Simulation summary

monoclinic ordered In0.75Ga0.25Te0.5Se0.5 (Cm) was studied in GLLB-SC, where its theoretical band gap equals 0.6 eV.
Within PBE0, orthorhombic BiSbS2Br2 (Pmn21) is found to have a theoretical band gap of 3.1 eV.
A neutral Co antisite on the Al site (Co(Al)) in cubic cobalt monoaluminide (CoAl) (P213) (32-atom host supercell, Al-rich regime) was studied in r2SCAN (remark: doubtful: it includes the strain energy of another functional's geometry), where its formation energy equals 1.4 eV.
Within PBEsol, Hf substituting for Y in Ce2YO3 (P-3m1) (1 in 4) (remark: doubtful) is found to have a density of states within about 0.4 eV of the Fermi level of 1.283 states/eV per atom.
Within AM05, hexagonal Ba3CaRu2O9 (P63/mmc) is found to have a largest spin moment on one atom of 1.175 μB.
ZnLa2O4 (I4/mmm) was studied in PBEsol, where its lattice constant a equals 3.888 Å, its lattice constant c equals 12.58 Å, its density equals 7.112 g/cm³, its mean distance to the nearest neighbour equals 2.137 Å and its mean distance from Zn to its 4 nearest neighbours equals 1.944 Å.
Within PET-MAD-S 1.6 (machine-learned potential), the (100) surface plane of tetragonal TiMoN (I-4m2) (6.4 Å slab) is found to have a surface energy of 2.2 J/m2.
Within PBE, monoclinic Li2ZnSi2O6 (P2) is found to have a mean distance from Si to its 4 nearest neighbours of 1.638 Å.
Within LDA, a 2D sheet of monoclinic ScSbTe3 (P2/m) (1 monolayer) is found to have a theoretical band gap of 0.4 eV.
Within PBEsol, the (11-20) surface plane of rhombohedral ordered Sn0.25Si0.75 (R3m) (4.0 Å slab, dangling bonds saturated with H) is found to have a distance between the film's outermost nuclei other than H of 2.116 Å and a shortest distance between two atoms other than H of 2.343 Å.
Within LDA, Ge replacing Bi (Ge(Bi)) in cubic Sr4Bi3 (I-43d) (doped with 8.33% germanium) (remark: doubtful) is found to have a density of states within about 0.4 eV of the Fermi level of 0.595 states/eV per atom.
Within r2SCAN, cubic BaSrMgWO6 (F-43m) (remark: doubtful: the cell and its end members may not have kept one structure) is found to have an energy of mixing from Ba2MgWO6 and Sr2MgWO6 in the Fm-3m structure of 9.127 meV/atom.
Within HSE06@PBE, a 2D sheet of monoclinic BiSbTe3 (P21/m) (2L) is found to have a theoretical smallest direct gap of 0.741 eV.
Co replacing Pt (Co(Pt)) in orthorhombic HfPtSi (Pnma) (1 out of 8) was studied in PBE, where its substitution energy equals 0.8 eV.
The (111) surface plane of cubic elemental iron (Fe) (Fm-3m) (3.9 Å slab) was studied in PBE (remark: doubtful), where its density of states within about 0.2 eV of the Fermi level equals 2.089 states/eV per atom.
orthorhombic palladium monogermanide was studied in r²SCAN+rVV10, where its density of states within about 0.4 eV of the Fermi level equals 0.249 states/eV per atom.